Computed values

binary-encounter-Bethe (BEB) theory on G0W0 levels//ωB97X-D3(BJ) gives gaseous ZrClBr3 (name: tribromochlorozirconium) (remark: not checked against measurements) an electron-impact ionization rate coefficient (Maxwellian electrons, kT = 2 eV) of 4.8e-16 m³/s, an electron-impact ionization rate coefficient (Maxwellian electrons, kT = 3 eV) of 4.5e-15 m³/s, an electron-impact ionization rate coefficient (Maxwellian electrons, kT = 5 eV) of 3.1e-14 m³/s and an electron-impact ionization rate coefficient (Maxwellian electrons, kT = 10 eV) of 1.5e-13 m³/s. binary-encounter-Bethe (BEB) theory on G0W0 levels//ωB97X-D3(BJ) gives gaseous Al(CF3)Cl2 (name: dichloro(trifluoromethyl)aluminium) (remark: not checked against measurements) an electron-impact ionization rate coefficient (Maxwellian electrons, kT = 2 eV) of 1.1e-16 m³/s, an electron-impact ionization rate coefficient (Maxwellian electrons, kT = 3 eV) of 1.4e-15 m³/s, an electron-impact ionization rate coefficient (Maxwellian electrons, kT = 5 eV) of 1.2e-14 m³/s and an electron-impact ionization rate coefficient (Maxwellian electrons, kT = 10 eV) of 7.7e-14 m³/s.